BuPO3H2 adsorbed on amorphous HfO2 with 6.7 OH per nm², coverage 0.42 per nm², intact by ωB97M-V//r²SCAN+rVV10 (remark: not checked against measurements; one small patch, and a learned potential made the glass; at best metastable, as a reacted form is lower in r2SCAN+rVV10) -> adsorption energy, defined as E(adsorbate/surface) − E(surface) − E(free adsorbate) -2.03 eV
PH3 adsorbed on Si(100)-(2×1), with one H on each dimer atom, coverage 0.85 per nm², intact by HSE06-D3//r²SCAN+rVV10 (remark: not checked against measurements) -> adsorption energy, defined as E(adsorbate/surface) − E(surface) − E(free adsorbate) -0.32 eV